bilayer of H-WSTe (S-W-Te from the bottom) with its upper layer shifted 7/12 of the cell's long diagonal from AbA AbA stacking, sites lettered from the bottom, anions in capitals, AbA BcB is at 1/3 by r2SCAN+rVV10 (remark: not checked against measurements; rough, as the gap is nearly or fully closed) → energy relative to AbA BcB stacking 19.63 meV per unit cell, interlayer spacing between the facing atomic planes 3.442 Å, electrostatic potential step (vacuum above minus below) 2731.4 mV